DFT results

## V14MoIr in P4/mmm, neutral V vacancy (site 2 of 5), 32-atom cell
HISS results
N(E) within ~0.4 eV of E_F: 0.882 states/eV per atom

## tetragonal Ti2VMo5 in I4/mmm, Mo_{V}⁰, supercell size: 32 atoms
GGA-PBEsol results
N(E) within ~0.4 eV of E_F: 0.946 states/eV per atom

## FePd2O6, neutral Fe vacancy in a sheet, 36-atom cell
r2SCAN+rVV10 results
N(E) within ~0.4 eV of E_F: 0.279 states/eV per atom
degree of spin polarisation around E_F: -90.04 %
net μ_spin per cell: 10 Bohr magnetons
largest local magnetic moment (spin contribution): 2.259 Bohr magnetons

## monoclinic Hf2WAlGa2 in C2/m
GGA-PBEsol results
N(E) within ~0.4 eV of E_F: 0.568 states/eV per atom
G_H: 93.68 GPa
Young's modulus E in the Hill approximation: 234.3 GPa
highest Γ-point phonon frequency of the simulation cell: 421.9 1/cm
energy relative to the composition-weighted average of Hf2WAl3 and Hf2WGa3 in their R-3m forms: -10.01 meV/atom
Voigt-Reuss-Hill Poisson ratio ν_VRH: 0.250

## ζ′-Au5Sn, Pt_{Sn}, 25% Pt doping
GGA-PBEsol results
remark: doubtful
N(E) within ~0.4 eV of E_F: 0.364 states/eV per atom

## cubic SrYIr4 in F-43m, La_{Sr}, 1 out of 4
r2SCAN+D3(BJ)-ATM results
N(E) within ~0.4 eV of E_F: 0.719 states/eV per atom

## D022 TaPd3, Sn_{Ta}, 11.1% Sn doping
HISS results
N(E) within ~0.4 eV of E_F: 0.268 states/eV per atom

## monoclinic ordered Sn0.2Ge0.8 in C2/m
HISS results
remark: doubtful
N(E) within ~0.4 eV of E_F: 0.063 states/eV per atom